Calculated properties

crystal & symmetry & case & method & remark & result \\
\hline
Ag3 Au4 Cu1 O8 & Pm & - & rev-vdW-DF2 & - & electronic DOS in a window of about ±0.4 eV centered on the Fermi energy 0.315 states/eV per atom; E_mix (ref. AgAuO2 and CuAuO2, both P21/m) 14.86 meV per atom \\
Al1 Ba4 Ga1 Ir2 & Pm & - & r2SCAN meta-GGA & - & electronic DOS in a window of about ±0.4 eV centered on the Fermi energy 0.897 states/eV per atom; E_mix (ref. Ba2IrAl and Ba2IrGa, both R3m) -0.858 meV per atom \\
Ag1 Fe2 S3 & Cmce & N-on-S substitution (4-fold site), 1 in every 12 substituted & r2SCAN meta-GGA & - & electronic DOS in a window of about ±0.4 eV centered on the Fermi energy 0.654 states/eV per atom \\
Ag6 Sb1 Sn1 & P4/mmm & Pb-on-Sn substitution, 1 in every 4 substituted & r²SCAN+SOC & doubtful & electronic DOS in a window of about ±0.4 eV centered on the Fermi energy 0.265 states/eV per atom \\
Ba2CaRuO6 & Fm-3m & Cd substituting for Ca, 1 in 4 & GGA-PBEsol & not the ground state & electronic DOS in a window of about ±0.4 eV centered on the Fermi energy 0.409 states/eV per atom; spin polarization near the Fermi level 60.17 %; total magnetization of the cell 7.763 μ_B; maximum site-projected spin moment 1.038 μ_B \\
Lu2Pt10AsP & I4/mmm & - & WC & - & electronic DOS in a window of about ±0.4 eV centered on the Fermi energy 0.255 states/eV per atom \\
Co3 Cu1 Ta1 Ti1 & R3m & Zr-on-Ti substitution, 1 in every 4 substituted & GGA-PBEsol & - & electronic DOS in a window of about ±0.4 eV centered on the Fermi energy 1.314 states/eV per atom \\
Al9 Mo1 Nb1 Ta1 & Fmm2 & Pb-on-Al substitution (next to 8 Al, 2 Mo and 2 Nb), 1 in every 27 substituted & r²SCAN-L & - & electronic DOS in a window of about ±0.4 eV centered on the Fermi energy 0.360 states/eV per atom \\
Ir2 Nb1 Rh1 & P4/mmm & - & OFR2 & - & electronic DOS in a window of about ±0.4 eV centered on the Fermi energy 0.469 states/eV per atom \\
Ir1 Sn1 Zr1 & P-62c & - & HISS & - & electronic DOS in a window of about ±0.4 eV centered on the Fermi energy 0.238 states/eV per atom \\
Ge2 Pt3 & Cmcm & Re-on-Pt substitution (10-fold site), 5.56% Re doping & GGA-PBEsol & - & electronic DOS in a window of about ±0.4 eV centered on the Fermi energy 0.431 states/eV per atom \\
Ca2 In1 Zn3 & Cm & Ag-on-In substitution, 1 in every 4 substituted & HSE06 hybrid DFT & - & electronic DOS in a window of about ±0.4 eV centered on the Fermi energy 0.416 states/eV per atom \\
Zr3CN2 & P-6m2 & Mo substituting for Zr (site 2 of 4), 5.56% Mo & GGA-PBEsol & - & electronic DOS in a window of about ±0.4 eV centered on the Fermi energy 0.263 states/eV per atom \\
TaSn2S2Se4 & P3m1 & - & rVV10 & - & electronic DOS in a window of about ±0.4 eV centered on the Fermi energy 0.310 states/eV per atom \\
La8 P4 S3 & C2/m & - & r²SCAN+D4 & - & electronic DOS in a window of about ±0.4 eV centered on the Fermi energy 0.541 states/eV per atom \\
Hf3 N6 Sc2 Y1 & C2/m & neutral antisite Hf on the Sc sublattice, supercell of 36 atoms & HSE06 hybrid DFT & doubtful & electronic DOS in a window of about ±0.4 eV centered on the Fermi energy 0.176 states/eV per atom \\